Simulation summary

Crystal	Case	Theory	Mean Bader charge of Ge [e]	Mean Bader charge of Hf [e]	Mean Bader charge of Zr [e]	Mean Bader charge of O [e]
Hf$_{0.5}$Zr$_{0.5}$O$_2$:Ge (Pca2₁, Ge on 6.25% of cation sites)	epitaxially strained to the (111) plane of the polar phase at 0% biaxial strain, in its own lowest-energy orientation, single Hf$_{15}$Zr$_{15}$Ge$_2$O$_{64}$ SQS	r2SCAN+rVV10	2.52	2.73	2.69	-1.35